{"compound": "Cs4RbCuO2Se", "space_group": "P4/mmm, #123", "method": "PBEsol", "calculated minimum direct band gap [eV]": 0.790}
{"compound": "Ba3SiO", "space_group": "Imma", "method": "optPBE-vdW", "remark": "doubtful: the gap is so narrow that the bands may be crossed or inverted", "calculated minimum direct band gap [eV]": 0.091}
{"compound": "hafnium(IV) sulfide", "space_group": "P6_3mc, #186", "method": "HSE06+D3(BJ)", "calculated minimum direct band gap [eV]": 2.710}
{"compound": "ordered Cd0.25Hg0.5Zn0.25S", "space_group": "Cm, #8", "system": "ε_[100] = -1%, uniaxial", "method": "HSE06", "calculated minimum direct band gap [eV]": 1.345, "energy relative to the unstrained structure [meV atom⁻¹]": 0.580, "uniaxial stress σ (positive in tension) [GPa]": -0.762}
{"compound": "AlAsSiSe", "space_group": "P3m1, #156", "system": "ε_[11-20] = +1%, uniaxial", "method": "TASK", "calculated minimum direct band gap [eV]": 2.749}
{"compound": "Mg6GeO8", "space_group": "Fm-3m", "system": "-1.5% biaxial strain in the (001) plane", "method": "r2SCAN0", "calculated minimum direct band gap [eV]": 7.488}
{"compound": "In2Hf2O7", "space_group": "C2/m, #12", "method": "HSE06", "calculated minimum direct band gap [eV]": 4.340}
{"compound": "CaTl2I4", "space_group": "C2/m", "method": "HSE06", "calculated minimum direct band gap [eV]": 3.531}
{"compound": "ordered MgS0.5Te0.5", "space_group": "Pmn2_1, #31", "system": "pressure: 1.5 GPa", "method": "MS2", "calculated minimum direct band gap [eV]": 2.524}
{"compound": "KInO2", "space_group": "P6_3/mmc, #194", "system": "-1% (11-20) biaxial strain", "method": "N12", "calculated minimum direct band gap [eV]": 2.604}
{"compound": "ScGaZnO4", "space_group": "R3m, #160", "system": "-0.75% (0001) biaxial strain", "method": "HSE06", "calculated minimum direct band gap [eV]": 4.197}
{"compound": "Ca2AlSbO6", "space_group": "C2/m, #12", "method": "mBJ", "calculated minimum direct band gap [eV]": 4.790}
{"compound": "HfZrNiS4", "space_group": "Cm, #8", "system": "+1% (001) biaxial strain", "method": "HSE06", "calculated minimum direct band gap [eV]": 0.922, "energy relative to the unstrained structure [meV atom⁻¹]": 1.808, "mean in-plane stress (negative in compression) [GPa]": 1.514}
{"compound": "ordered Ga0.25Al0.75P0.25As0.75", "space_group": "Cm, #8", "system": "-0.5% (010) biaxial strain", "method": "r2SCAN0", "calculated minimum direct band gap [eV]": 3.358}
{"compound": "Ca3SnSe4", "space_group": "P4/mmm, #123", "method": "r2SCAN+D3(BJ)", "calculated minimum direct band gap [eV]": 0.516}
{"compound": "AuAlS2", "space_group": "P4_2/m, #84", "method": "DD-RSH-CAM", "calculated minimum direct band gap [eV]": 5.396}